First-principles data

Crystal & Symmetry & Case & Functional & Remark & Result \\
\hline
Cu6InAl & P-6m2 & - & rMS-RPBEl & - & formation energy -0.09 eV per atom \\
AlIn3N4 & P-43m & - & DFT-HSE06 & - & volume per atom 14.0 Å3/atom \\
Li2AuH5 & I4mm & - & MS2 & - & volume per atom 9.5 Å3/atom \\
Sr2RuGa & R3m & +0.75% (0001) biaxial strain & DFT-PBEsol & without LO-TO splitting & top zone-centre optical mode 239 cm^-1 \\
YGe3 & Cmcm & +2.4% (010) biaxial strain & DFT-PBEsol & - & computed VBM–CBM gap 0.00 eV \\
LaNiGa5 & P4/mmm & - & DFT-HSE06 & - & bulk modulus 79 GPa \\
In3AsSb2 & P-4m2 & - & r2SCAN+rVV10 & doubtful: it includes the strain energy of another functional's geometry & formation energy -0.23 eV per atom \\
Zr4SeS & C2/m & - & MS1 & doubtful: it includes the strain energy of another functional's geometry & formation energy -1.02 eV per atom \\
K3BiF6 & R3 & - & vdW-DF-cx & - & formation energy -2.93 eV per atom \\
Ca4BiSe2I & I4/mmm & on the lattice of Ca4BiTe2I & DFT-HSE06 & - & computed VBM–CBM gap 2.08 eV \\
Cd7Se2Te5 & C2/m & - & DFT-HSE06 & - & electronic density of states near the Fermi level (within about 0.4 eV) 0.171 states/eV per atom \\
strontium acetylide-II & - & - & rSCAN & - & computed VBM–CBM gap 2.55 eV \\